Simulation summary

r²SCAN+rVV10 run on Mo(110)/rock salt-structured TaN(001) interface finished: contact angle = 83.5 degrees, spacing = 2.10 Å